Calculated properties

Q: What does HSE06 hybrid DFT give for oxygen vacancy near the a-ZrO₂/a-Al₂O₃ interface (4.1 Å from interface 2 in a-ZrO₂, coordinated by 3 Zr) (remark: one site in one model; a metastable level; the glass itself may hold the carrier; not converged with the cell's size; a lower structure may be missing; this method missed its lab check; includes rebonding)?
A: The vertical trap level E_T − E_V(a-ZrO₂) for charge +1 → +2 is 3.06 eV, the E(q = +2, geometry of q = +1) − E(q = +2, relaxed geometry) is 1.27 eV and the ΔQ (+2/+1) is 17.5 amu^½ Å.